amorphous oxide with a metal composition of In:Ga:Zn = 1:1:2, 36 Zn atoms, sample 6, generated by quenching, no defect introduced by r2SCAN (remark: not checked against measurements; a learned potential made the glass) -> mean Zn 1s core-level binding-energy shift in the initial-state approximation for the 29 sites bonded to 4 O, with respect to the mean of all Zn sites 0.04 eV, mean Zn 1s core-level binding-energy shift in the initial-state approximation for the 7 sites bonded to 5 O, with respect to the mean of all Zn sites -0.16 eV